Simulation summary

At the r²SCAN+rVV10 level, a surface Hf atom (bonded to 5 O and F, and to N of the adsorbate; 3.3 Å below the adsorbate-free surface's top heavy atom) beside intact adsorbed pyridine on a-HfO2 with F coverage of 6.7 nm⁻² (coverage 0.84 per nm²) (remark: one small patch, and a learned potential made the glass; the surface is metastable, as it has a lower form) shows a distance from Hf to its nearest bonded O neighbour of 2.00 angstrom, a largest bonded Hf–O distance of 2.62 angstrom, a bonded Hf–F distance of 2.11 angstrom and a Hf–N bond length to the adsorbate of 2.46 angstrom.